Q: What does r2SCAN+rVV10 give for a surface O atom (bonded to 2 H and Al; donating an H bond to F, donating an H bond to O; level with the adsorbate-free surface's top heavy atom) beside reacted HF (split into F (with no bond to the surface) and H (on O)) on AlN(0001), with OH on three in four of the top Al atoms and H2O on the rest (coverage 1.00 per nm²) (remark: the slab has an unscreened polarization field; the surface is metastable, as it has a lower form; other products may be lower)?
A: The shortest O-H bond distance is 1.01 Å, the longest O–H bond length is 1.06 Å, the bond distance R(O–Al) is 1.82 Å, the hydrogen-bond distance from the donated H to the O acceptor is 1.64 Å and the hydrogen-bond distance from the donated H to the F acceptor is 1.33 Å.